DFT results

Q: What does TM give for Mg3AuN in Pm-3m?
A: The N(E) within ~0.2 eV of E$_{F}$ is 0.268 states/eV per atom.

Task: estimate the HSE06 result for ZrGa2Ge in P4/mmm.
Answer: N(E) within ~0.2 eV of E$_{F}$ 0.365 states/eV per atom, arithmetic mean of the Voigt and Reuss shear moduli 32.48 GPa, E$_{VRH}$ 88.26 GPa, C$_{11}$ 141.3 GPa, C$_{12}$ 79.77 GPa and C$_{13}$ 94.10 GPa

Q: What does HSE06 give for Au3 K1 Na2 P1 Sb1 in R3m, no. 160?
A: The theoretical E$_{g}$ is 0.71 eV.

Task: estimate the WC result for magnesium zinc selenide (MgZnSe$_{2}$) in P$\bar{4}$m2, no. 115 (+2.25% isotropic strain within the (001) plane).
Answer: cell volume per atom 25.3 Å³ per atom

Task: estimate the PBEsol result for intermetallic Nb$_{4}$TaMo in P$\bar{3}$m1, no. 164.
Answer: bulk modulus B$_{0}$ 200 GPa

Q: What does LDA give for aluminum orthoniobate (AlNbO$_{4}$) in Cmmm, no. 65?
A: The cell volume per atom is 10.1 Å³ per atom.

Q: What does PBEsol give for hexagonal Mn$_{3}$Ge (uniaxial ε_[0001] = -2.25%, ε$_{⊥}$ = 0) (remark: without LO-TO splitting)?
A: The highest optical phonon frequency at Γ is 333 cm-1.

Q: What does HSE06 give for tantalum ruthenium arsenide (TaRuAs) in F$\bar{4}$3m, no. 216 (-1.5% isotropic strain within the (111) plane)?
A: The theoretical direct band gap is 1.783 eV.